Computed values

Ti [P63/mmc, #194], [1-100]-oriented open step edge on the (0001) face, unreconstructed, one layer high, from the vicinal (1 1 -2 11) surface with terraces 8.0 Å wide, mean of two alternating steps by LDA on rescaled PBEsol geometries (remark: such dipoles came out smaller than the few measured ones) → step dipole moment per period (positive if it lowers the work function) 0.701 D